Simulation summary

formula & case & functional & remark & initial-state O 1s binding-energy shift (relative to its element's mean in the defect-free film) [eV] & initial-state O 1s binding-energy shift (relative to the same atom without the defect) [eV] \\
\hline
amorphous Ga-Zn oxide (Ga:Zn = 5:1) & O atom (bonded to 2 Ga and 1 Zn; 3.05 Å from the defect) at interstitial H (charge -1; as H on metal; nearest metals Ga at 1.5 Å, Ga at 2.4 Å, Ga at 2.6 Å, Ga at 3.0 Å and Ga at 3.1 Å) & r2SCAN meta-GGA & not checked against measurements; a learned potential made the glass; usually not the lowest form at this charge; without the cell's charged background, about 0.2 eV higher per unit of positive charge; with the core hole its sign may differ & -0.01 & -0.16 \\
amorphous indium gallium zinc oxide with an atomic ratio of In:Ga:Zn = 2:3:1 & O atom (bonded to 3 In and 1 Zn; 3.80 Å from the defect) at an O vacancy with one H 3.0 Å away (charge -1; as H on metal; the missing O was bonded to 2 Ga and 1 Zn; the metals nearest to the vacant site are Zn at 1.8 Å, In at 2.0 Å, In at 2.5 Å, Ga at 3.3 Å and Ga at 3.5 Å) & r2SCAN meta-GGA & not checked against measurements; a learned potential made the glass; metals trap two of the electrons, and in HSE06 such forms are almost never as stable as charge +1; includes a lasting rearrangement of the glass; without the cell's charged background, about 0.2 eV higher per unit of positive charge; with the core hole its sign may differ & -0.20 & -0.02 \\
non-crystalline Ga-Zn oxide of metal composition Ga:Zn = 1:1 & O atom (neighbours Ga at 1.84 Å (which has 4 O), Ga at 1.90 Å (4 O), Ga at 1.91 Å (4 O); 2.87 Å from the defect) at an O vacancy holding one H (charge +1; as H on metal; the missing O was bonded to 1 Ga and 2 Zn; nearest metals Zn at 1.6 Å, Zn at 1.9 Å, Ga at 2.8 Å, Ga at 3.2 Å and Ga at 3.4 Å) & r2SCAN meta-GGA & not checked against measurements; a learned potential made the glass; includes a lasting rearrangement of the glass; without the cell's charged background, about 0.2 eV higher per unit of positive charge; with the core hole its sign may differ & 0.41 & 0.20 \\
amorphous In-Ga-Zn oxide (In:Ga:Zn = 2:1:3) & O atom (bonded to 2 In and 1 Zn; 3.69 Å from the defect) at interstitial H (charge -1; as a hydroxyl; nearest metals Ga at 2.3 Å, Zn at 2.6 Å, Ga at 2.6 Å, In at 2.8 Å and In at 2.8 Å) & r2SCAN meta-GGA & not checked against measurements; a learned potential made the glass; metals trap two of the electrons, and in HSE06 such forms are almost never as stable as charge +1; includes a lasting rearrangement of the glass; without the cell's charged background, about 0.2 eV higher per unit of positive charge; with the core hole its sign may differ & -0.61 & -0.10 \\
non-crystalline In-Ga oxide of metal composition In:Ga = 1:5 & O atom (bonded to 1 In and 3 Ga; 2.75 Å from the defect) at interstitial H (charge -1; as H on metal; nearest metals Ga at 1.5 Å, Ga at 2.7 Å, Ga at 2.8 Å, Ga at 2.9 Å and Ga at 3.1 Å) & r2SCAN meta-GGA & not checked against measurements; a learned potential made the glass; usually not the lowest form at this charge; without the cell's charged background, about 0.2 eV higher per unit of positive charge; with the core hole its sign may differ & 0.66 & -0.15 \\
amorphous In-Ga-Zn oxide (In:Ga:Zn = 3:2:1) & O atom (bonded to 2 In and 1 Zn; 2.82 Å from the defect) at an O vacancy (charge 0; the missing O was bonded to 1 In, 1 Ga and 1 Zn; nearest metals Zn at 1.5 Å, Ga at 1.7 Å, In at 2.5 Å, In at 3.1 Å and Ga at 3.4 Å) & r2SCAN meta-GGA & not checked against measurements; a learned potential made the glass; with the core hole its sign may differ & -0.10 & 0.09 \\
non-crystalline In-Zn oxide of metal composition In:Zn = 2:1 & O atom (bonded to 1 In and 3 Zn; 3.09 Å from the defect) at an O vacancy (charge 0; the missing O was bonded to 1 In and 2 Zn; nearest metals Zn at 1.7 Å, In at 1.8 Å, Zn at 2.4 Å, In at 3.5 Å and In at 3.5 Å) & r2SCAN meta-GGA & not checked against measurements; a learned potential made the glass; includes a lasting rearrangement of the glass; with the core hole its sign may differ & -0.24 & 0.10 \\
amorphous In-Ga oxide (In:Ga = 2:1) & O atom (bonded to 3 In and 1 Ga; 3.59 Å from the defect) at an O vacancy with one H 4.4 Å away (charge +1; as H on metal; the missing O was bonded to 1 In and 2 Ga; the metals nearest to the vacant site are Ga at 2.1 Å, Ga at 2.5 Å, In at 2.7 Å, In at 3.1 Å and Ga at 3.2 Å) & r2SCAN meta-GGA & not checked against measurements; a learned potential made the glass; without the cell's charged background, about 0.2 eV higher per unit of positive charge; with the core hole its sign may differ & 0.51 & 0.25 \\
non-crystalline Ga-Zn oxide of metal composition Ga:Zn = 1:5 & O atom (bonded to 2 Ga and 1 Zn; 2.73 Å from the defect) at interstitial H (charge -1; as a hydroxyl; nearest metals Zn at 2.4 Å, Zn at 2.4 Å, Zn at 2.5 Å, Ga at 2.6 Å and Zn at 2.8 Å) & r2SCAN meta-GGA & not checked against measurements; a learned potential made the glass; metals trap two of the electrons, and in HSE06 such forms are almost never as stable as charge +1; without the cell's charged background, about 0.2 eV higher per unit of positive charge; with the core hole its sign may differ & -0.18 & 0.00 \\
non-crystalline In-Zn oxide of metal composition In:Zn = 1:3 & O atom (bonded to 1 In and 3 Zn; 3.19 Å from the defect) at an O vacancy (charge +2; the missing O was bonded to 1 In and 3 Zn; nearest metals Zn at 2.2 Å, Zn at 2.2 Å, In at 2.6 Å, Zn at 2.6 Å and Zn at 3.5 Å) & r2SCAN meta-GGA & not checked against measurements; a learned potential made the glass; without the cell's charged background, about 0.2 eV higher per unit of positive charge; with the core hole its sign may differ & 0.36 & 0.18 \\
amorphous indium gallium zinc oxide with an atomic ratio of In:Ga:Zn = 1:4:1 & O atom (bonded to 1 In, 1 Ga and 1 Zn; 2.72 Å from the defect) at an O vacancy holding one H (charge +1; as H on metal; the missing O was bonded to 1 In and 2 Ga; nearest metals Ga at 2.0 Å, In at 2.1 Å, Ga at 2.2 Å, Ga at 3.1 Å and In at 3.6 Å) & r2SCAN meta-GGA & not checked against measurements; a learned potential made the glass; without the cell's charged background, about 0.2 eV higher per unit of positive charge; with the core hole its sign may differ & -0.14 & 0.04 \\
non-crystalline In-Ga oxide of metal composition In:Ga = 1:2 & O atom (bonded to 3 Ga; 3.97 Å from the defect) at an O vacancy holding two H (charge +2; as one H on metal and a hydroxyl; the missing O was bonded to 2 Ga; nearest metals Ga at 1.8 Å, Ga at 2.0 Å, Ga at 2.7 Å, In at 3.3 Å and In at 3.5 Å) & r2SCAN meta-GGA & not checked against measurements; a learned potential made the glass; without the cell's charged background, about 0.2 eV higher per unit of positive charge; with the core hole its sign may differ & 0.42 & 0.25 \\
non-crystalline In-Zn oxide of metal composition In:Zn = 1:2 & O atom (bonded to 1 In and 3 Zn; 2.83 Å from the defect) at an O vacancy holding two H (charge 0; as two H on metals; the missing O was bonded to 1 In and 3 Zn; nearest metals Zn at 1.9 Å, Zn at 2.0 Å, In at 2.1 Å, Zn at 2.7 Å and Zn at 2.9 Å) & r2SCAN meta-GGA & not checked against measurements; a learned potential made the glass; with the core hole its sign may differ & 0.77 & 0.06 \\
amorphous indium gallium zinc oxide with an atomic ratio of In:Ga:Zn = 4:2:3 & O atom (bonded to 1 In, 1 Ga and 1 Zn; 2.41 Å from the defect) at interstitial H (charge +1; as a hydroxyl; nearest metals In at 2.6 Å, In at 2.7 Å, In at 2.8 Å, In at 2.9 Å and Ga at 3.1 Å) & r2SCAN meta-GGA & not checked against measurements; a learned potential made the glass; without the cell's charged background, about 0.2 eV higher per unit of positive charge; with the core hole its sign may differ & 0.50 & 0.24 \\
amorphous In-Zn oxide (In:Zn = 1:1) & O atom (bonded to 2 In and 2 Zn; 3.01 Å from the defect) at an O vacancy with one H 2.3 Å away (charge -1; as H on metal; the missing O was bonded to 1 In and 3 Zn; the metals nearest to the vacant site are In at 1.9 Å, Zn at 2.0 Å, Zn at 2.2 Å, Zn at 2.2 Å and In at 3.0 Å) & r2SCAN meta-GGA & not checked against measurements; a learned potential made the glass; it may ionize in a larger cell; metals trap two of the electrons, and in HSE06 such forms are almost never as stable as charge +1; without the cell's charged background, about 0.2 eV higher per unit of positive charge; with the core hole its sign may differ & -0.01 & -0.08 \\
In$_2$O$_3$ (amorphous) & O atom (bonded to 4 In; 2.91 Å from the defect) at interstitial H (charge -1; as H on metal; nearest metals In at 1.7 Å, In at 3.1 Å, In at 3.1 Å, In at 3.2 Å and In at 3.5 Å) & r2SCAN meta-GGA & not checked against measurements; a learned potential made the glass; usually not the lowest form at this charge; includes a lasting rearrangement of the glass; without the cell's charged background, about 0.2 eV higher per unit of positive charge; with the core hole its sign may differ & -0.03 & 0.22 \\